Simulation summary

InCdF3 (space group Pm-3m) by GGA-PBEsol => elastic constant C44 10.23 GPa, Poisson's ratio (Hill) 0.377, longitudinal sound velocity vl (polycrystalline) 4.091 km/s, polycrystalline shear wave velocity 1.819 km/s, elastic Debye temperature θD 237.7 K
YTiPt4Al2 (space group P-6m2) by PET-OMat-S (machine-learned potential) => elastic constant C44 27.25 GPa, Poisson's ratio (Hill) 0.363, longitudinal sound velocity vl (polycrystalline) 4.196 km/s, polycrystalline shear wave velocity 1.944 km/s, elastic Debye temperature θD 250.6 K